Calculated properties

Li2MgCdBi2 (space group P-4m2), Ag substituting for Mg, 1 in 4 by AM05 (remark: doubtful: it includes the strain energy of another functional's geometry) => substitution energy E_sub 0.92 eV
SeTeZn₂ (010) surface (space group No. 8), 6.2 Å film by HSE06 => calculated direct gap E_g,dir 2.753 eV; vs expt.: bulk ZnSe0.5Te0.5 (alloy, F-43m): band gap = 2.3 eV
C₃GeSi₃Sn (010) surface (space group No. 38), 10.3 Å film by r²SCAN+SOC (remark: doubtful) => near-Fermi-level density of states (DOS, window half-width ≈ 0.2 eV) 0.252 states/eV per atom
CaRuBN (space group P4/nmm), (100) surface, 7.1 Å film by PBEsol => electron work function 3.78 eV
Al₂Ga₃P₅ (100) surface (space group No. 44), 7.7 Å film by HSEsol (remark: doubtful: it includes the strain energy of another functional's geometry) => specific surface energy 0.99 J/m^2
Cs2SnF6 (space group Fm-3m), K substituting for Cs, 12.5% K by HSE06 => calculated width of the largest electronic gap close to E_F 8.089 eV, calculated gap between the highest occupied and lowest unoccupied levels 8.089 eV
CaI₃Tl, Cd_Tl center in a sheet, 1 in 6 by PBEsol (remark: doubtful) => electron affinity 4.02 eV
Mg₂PtSn (110) surface (space group No. 123), 6.6 Å film by r2SCAN (remark: doubtful) => near-Fermi-level density of states (DOS, window half-width ≈ 0.2 eV) 0.455 states/eV per atom
A-site-ordered spinel Cr₄CuInS₈, Cl_S center (next to 3 Cr and 1 In), 1 in 16 by PBEsol+DMFT => largest persistent d-electron local moment in the paramagnet 3.519 μ_B, largest unscreened (instantaneous) d-shell local moment 3.689 μ_B
In₂IrRh (110) surface (space group No. 225), 4.5 Å film by HSE06 (remark: doubtful) => near-Fermi-level density of states (DOS, window half-width ≈ 0.2 eV) 0.506 states/eV per atom
RbAlC2O6 (space group R-3), Cd substituting for Al, 1 in 4 by PBEsol => substitution energy E_sub 6.51 eV
B2 RhAl (space group Pm-3m) by MACE-MPA-0 (machine-learned potential) => bulk modulus K 204 GPa